SrSnO₃ [Imma, #74], +2% biaxial strain in the (100) plane by r²SCAN (remark: doubtful) => m_h* (harmonic average over directions) 1.556 m₀